F on O's site in amorphous InGaZnO4 (cooled at 3 K/ps), Fermi level at the conduction band minimum, against ½F2 and ½O2 by DFT-HSE06 (remark: a learned potential made the glass; not checked against measurements; some sites trap no further electrons; some of its traps are shallow in r2SCAN, and may ionise in a larger cell) -> formation energy spread (1σ) over sites at charge -1 0.58 eV
bare noncrystalline Al2O3, inhibitor layer of aniline (bound by aniline → C6H6N* + H*), 1.11 nm² cell by ωB97M-V//r²SCAN+rVV10 (remark: r2SCAN+rVV10 missed its lab check on layers' densities and losses; one patch of a glass that a learned potential made) -> differential reaction energy per molecule between coverages of 0 and 0.9 nm⁻² -2.02 eV, differential reaction energy per molecule between coverages of 0.9 and 1.8 nm⁻² -1.38 eV, differential reaction energy per molecule between coverages of 1.8 and 2.7 nm⁻² -1.28 eV, differential reaction energy per molecule between coverages of 2.7 and 3.6 nm⁻² -0.95 eV
gas-phase dissociation 4-NCC6H4NH2 → C7H4N (SMILES N#Cc1cc[c]cc1) + NH2, parent molecule: 4-aminobenzonitrile by B2GP-PLYP-D3(BJ)//ωB97X-D3(BJ) (remark: not checked against measurements) -> bond dissociation energy at 0 K 4.53 eV
reactant complex of the gas-phase reaction Ru(EtCp)(dmpd) + Si(OH)(NH2)3 → Ru(OSi(NH2)3)(EtCp) + Hdmpd, singlet; second reactant: a molecular model of a silanol on nitride; surface modeled: silicon nitride; Hdmpd: 2,4-dimethyl-1,3-pentadiene, dmpd: 2,4-dimethylpentadienyl by ωB97X-D3(BJ) -> Ru-C internuclear distance for the bond broken in going from reactants to products 2.14 Å, Ru-C Mayer bond order (bond broken by the reaction) 2.96, H-O internuclear distance for the bond broken in going from reactants to products 0.97 Å, H-O Mayer bond order (bond broken by the reaction) 0.84, d(Ru–O) for the bond formed by the reaction 3.62 Å, Mayer bond order (MBO) of the Ru–O bond created during the reaction 0.03
MgNi6Ge6 (P6/mmm, hexagonal), r2SCAN structure by DFT-PBEsol -> average carrier speed at the Fermi level 4.11 ×10⁵ m/s
AlI/Mo(111) by detailed balance with unit sticking on optB88-vdW//rev-vdW-DF2 (remark: the same calculation in rev-vdW-DF2 missed its lab check on binding energies) -> log10(k_des/s⁻¹) at 200 °C -22.5, log10(k_des/s⁻¹) at 300 °C -15.8, log10(k_des/s⁻¹) at 400 °C -11.1
clean (111) surface of copper, surface Cu atom (bonded to 9 Cu, and to Cl and Hf of the adsorbate; 0.1 Å above the adsorbate-free surface's top heavy atom; one of 3 alike) beside intact adsorbed HfCl4, coverage 1.14 per nm² by PBEsol ΔSCF on r²SCAN+rVV10 geometries (remark: its lab check passed, but had no case like this) -> Cu 2p3/2 BE (vs. E_F, one-point calibration to experiment) 932.63 eV, Cu 2p3/2 relative binding energy (substrate line set to zero) -0.18 eV
Mg-doped rocksalt ZnO with 16.7% of the cation sites substituted, stress-free, one quasi-random Zn40Mg8O48 cell by r²SCAN+rVV10 -> V per cation 19.12 Å^3